{"compound": "triclinic LaBi3Ni4O12", "space_group": "P1, No. 1", "method": "r2SCANh", "total magnetic moment per atom [μB/atom]": 0.0}
{"compound": "orthorhombic ordered SiSe0.5S0.5", "space_group": "Pmc2_1, No. 26", "method": "r2SCAN+D4", "total magnetic moment per atom [μB/atom]": 0.0}
{"compound": "ThGa2", "space_group": "P6/mmm", "method": "r²SCAN", "total magnetic moment per atom [μB/atom]": 0.0}
{"compound": "monoclinic ordered ZnSiAs1.5P0.5", "space_group": "C2, No. 5", "method": "r²SCAN", "total magnetic moment per atom [μB/atom]": 0.0}
{"compound": "monoclinic Pd6Au3Te", "space_group": "P2_1/m, No. 11", "method": "r²SCAN", "total magnetic moment per atom [μB/atom]": 0.0}
{"compound": "LaI3", "space_group": "Cmcm", "method": "r2SCAN+rVV10", "total magnetic moment per atom [μB/atom]": 0.0}
{"compound": "triclinic Ba17Cr12RhS36", "space_group": "P1, No. 1", "method": "HSE06", "remark": "the magnetic order is undecided", "total magnetic moment per atom [μB/atom]": 0.2}
{"compound": "orthorhombic GdMg2Au", "space_group": "Cmcm, No. 63", "method": "r²SCAN", "total magnetic moment per atom [μB/atom]": 0.0}
{"compound": "rhombohedral Ag3Tl3P2", "space_group": "R-3m, No. 166", "method": "r2SCAN+rVV10", "total magnetic moment per atom [μB/atom]": 0.0}
{"compound": "hexagonal Cu3Sn", "space_group": "P6_3/mmc, No. 194", "method": "r2SCAN+rVV10", "total magnetic moment per atom [μB/atom]": 0.0}
{"compound": "rhombohedral Ge3As2Te6", "space_group": "R-3m, No. 166", "method": "HSE06+D3", "total magnetic moment per atom [μB/atom]": 0.0}
{"compound": "monoclinic Ag8Hg3Ge4RuTe8S8", "space_group": "C2, No. 5", "method": "r2SCAN+rVV10", "total magnetic moment per atom [μB/atom]": 0.0}
{"compound": "trigonal Mg2TiIr3", "space_group": "P-3m1, No. 164", "method": "r²SCAN", "total magnetic moment per atom [μB/atom]": 0.0}
{"compound": "tetragonal Rb2AgLuF6", "space_group": "I4/m, No. 87", "method": "r²SCAN", "total magnetic moment per atom [μB/atom]": 0.0}
{"compound": "rhombohedral Fe3AlC", "space_group": "R-3m, No. 166", "method": "r²SCAN", "total magnetic moment per atom [μB/atom]": 0.0}
{"compound": "Sc3Cu", "space_group": "Pnma", "method": "r2SCAN+rVV10", "total magnetic moment per atom [μB/atom]": 0.0}